otherwise clean (001) surface of Si<sub>0.5</sub>Ge<sub>0.5</sub>, 2×1 reconstructed, reaction Cl* + H* → HCl(g) (recombinative desorption) at neighbouring atoms of two dimers in one row (Si-Cl and Si-H), surface supercell of 2.46 nm² by r2SCAN+rVV10 (remark: one random arrangement of the alloy) => change in zero-point energy on reaction to the separated products -0.08 eV
amorphous Si<sub>3</sub>N<sub>4</sub> terminated with 4.3 F atoms and 4.3 NH groups per nm², etch step (*N)SiF3 + HF(g) + NH3(g) → *NH + NH3(g) + SiF4(g) (HF breaking the last Si-N back bond, with NH3 as the proton's relay; once the site has reacted with 2 HF), Si site with initial Si-F bond lengths of 1.57, 1.58 and 1.58 Å and Si-N of 1.67 Å, cleavage of the 1.67 Å bond, 1.16 nm² surface cell by r2SCAN+rVV10 (remark: its edge-sharing tetrahedra may be unusually reactive; one patch of a glass that a learned potential made; one site of one small amorphous model; the surface is metastable, as it has a lower form) => zero-point contribution to ΔE<sub>rxn</sub> from separated reactants to separated products 0.07 eV
otherwise H-terminated 4H-SiC(0001) with bilayer steps, reaction SiH2(g) → SiH2* (addition to dangling bonds; the Si atom bridges the two sites) at an atom of a step's edge and the lower terrace's nearest (bare C and bare Si), surface supercell of 2.62 nm² by r2SCAN+rVV10 (remark: a structure isn't fully relaxed) => zero-point energy correction to the reaction energy from the separated reactants to the product 0.21 eV
Ru(0001) + 6.0 Cl nm⁻² (terrace), etch step *RuCl2 + *Cl → RuCl3(g) (the Ru is an adatom, and takes Cl from the terrace), cell area 1.01 nm² by r2SCAN+rVV10 (remark: the open-shell product is less sure) => zero-point vibrational energy correction to the reaction energy, final state the separated products -0.04 eV
otherwise clean Si(001)-2×1, strained by −1.5% in its plane, reaction SiH2Cl* → SiH2* + Cl* (decomposition of an adsorbed fragment; the group's Cl moves to a surface Si atom that is three or more bonds from its site, and its Si atom bonds to a surface Si atom that is two bonds from its site) at the two atoms of one dimer (Si-SiH2Cl and Si-Cl), 2.29 nm² cell by r2SCAN+rVV10 (remark: a state with two lone dangling bonds may have a lower, spin-polarized form) => zero-point correction to ΔE<sub>rxn</sub> 0.01 eV
uncovered Ti(0001) surface, reaction MoO2Cl2 → MoO2Cl* + Cl* (dissociative adsorption), surface supercell of 1.19 nm² by r2SCAN+rVV10 (remark: other bonds change too; r2SCAN+rVV10's magnetism here may be an artefact) => zero-point energy correction to the reaction energy from the separated reactants to the product 0.01 eV
bare monoclinic ZrO2(001), etch step HCl(g) → Cl (on 2 Zr) + H (on 1 O) (HCl splitting its H-Cl bond, starting over Zr and O), 1.07 nm² cell by r2SCAN+rVV10 (remark: the surface is metastable, as it has a lower form) => ZPE correction to the reaction energy (separated reactants → product) 0.15 eV
low-cristobalite SiO<sub>2</sub>(101) with 4.9 single silanol groups per square nanometre, reaction O-Mg(C5H5)* + NH3 → O-Mg(NH2)* + CpH (co-reactant's ligand exchange; following O-H* + MgCp2 → O-Mg(C5H5)* + CpH; the grafted Mg is bonded to one O and one OH of the surface), surface supercell of 1.63 nm² by r2SCAN+rVV10 (remark: other bonds change too) => zero-point vibrational energy (ZPVE) correction to the reaction energy between separated reactants and separated products 0.12 eV
otherwise clean GaN(10-10) surface, reaction Cl* + H* → HCl(g) (recombinative desorption) at two bonded surface atoms (Ga-Cl and N-H), surface supercell of 1.32 nm² by r2SCAN+rVV10 => change in zero-point energy on reaction to the separated products -0.17 eV
BPSG with an atomic ratio B:P:Si = 3:2:14 (modeled as Si<sub>28</sub>B<sub>6</sub>P<sub>4</sub>O<sub>75</sub>), reaction B-O + HF → B-F + H-O of one molecule with one B-O bond, one site chosen for a low-lying TS, bond length 1.35 Å, attacked B neighbors: 3 O, leaving O neighbors: 1 B + 1 Si, B–O–Si angle: 155° by r2SCAN+rVV10 (remark: the glass is a bond-switching model; other bonds change too; the molecule splits at another bond first) => change in zero-point energy on reaction (from the free molecule and the empty glass) 0.10 eV
non-crystalline HfO<sub>2</sub>, reaction Hf-O + H2 → Hf-H + H-O of one molecule with one Hf-O bond, one bond chosen as representative, 2.2 Å long, coordination 8 O at the attacked Hf and 3 Hf at the leaving O, angles to the bond at that O 103° and 144° by r2SCAN+rVV10 (remark: a learned potential made the glass; other bonds change too; the attacked bond doesn't fully break) => change in zero-point energy on reaction (from the free molecule and the empty glass) 0.26 eV
Rh(111) + 4.0 Br nm⁻² (terrace), etch step *RhBr + *Br → RhBr2(g) (the Rh is an adatom, and takes Br from the terrace), cell area 0.99 nm² by r2SCAN+rVV10 (remark: another form of the site takes a further ligand with no barrier; r2SCAN+rVV10's magnetism here may be an artefact; the open-shell product is less sure) => zero-point vibrational energy correction to the reaction energy, final state the separated products -0.02 eV
non-crystalline Al<sub>2</sub>O<sub>3</sub>, reaction Al-O + H2S → Al-SH + H-O of one molecule with one Al-O bond, one site selected for a low-lying transition state and product, d(Al–O) = 1.88 Å, ∠Al–O–Al = 94° and 131° involving this bond, attacked Al with 5 O neighbors, leaving O with 3 Al by r2SCAN+rVV10 (remark: a learned potential made the glass; other bonds change too; the attacked bond doesn't fully break) => change in zero-point energy on reaction (from the free molecule and the empty glass) 0.16 eV
non-crystalline AlN, reaction Al-N + HCl → Al-Cl + H-N of one molecule with one Al-N bond, one reaction site selected for a low transition state, bond length 1.85 Å, 4 N on the attacked Al, 4 Al on the leaving N, angles to that bond at N of 88°, 92° and 113° by r2SCAN+rVV10 (remark: a learned potential made the glass; other bonds change too; the molecule falls apart with no barrier; the attacked bond doesn't fully break) => change in zero-point energy on reaction (from the free molecule and the empty glass) 0.16 eV
W(110) with 5.3 Cl per nm² on its terrace, etch step *WOCl + *Cl → WOCl2(g) (the W is an adatom, and takes Cl from the terrace), 1.13 nm² cell by r2SCAN+rVV10 (remark: the open-shell product is less sure) => zero-point vibrational energy correction to the reaction energy, final state the separated products -0.04 eV
hydrogenated amorphous silicon (a-Si:H) containing 10% hydrogen (H<sub>12</sub>Si<sub>108</sub> supercell), reaction Si-Si + H2O → Si-OH + H-Si of one molecule with one Si-Si bond, at a 2.34 Å bond chosen as representative, where the Si under attack is bound to 4 Si and the departing Si to 4 Si, the latter's back bonds at 106°, 106° and 109° to the bond by r2SCAN+rVV10 (remark: a learned potential made the glass; other bonds change too; some cells of the glass have a lower form) => change in zero-point energy on reaction (from the free molecule and the empty glass) -0.02 eV